Computed values

| Compound | Symmetry | Functional | Result |
|---|---|---|---|
| Na$_{3}$Sr$_{3}$GaAs$_{4}$ | No. 186 | HSE06 | calculated band gap 1.1 eV |
| ZnO | - | an optimally tuned hybrid (PBE-based) | tuned share of exact exchange at short range 26.9 %; spread of the Wannier function that it's tuned on 0.98 Å² |